DFT results

We ran r2SCAN, of the electrons alone, at long wavelengths on t-LaNbO4 and found that its n_max − n_min is 0.049 and its refractive index (RI) is 2.081. Measurements on LaNbO4 (C2/c) find a refractive index of 2.105 (at 589 nm, middle principal value).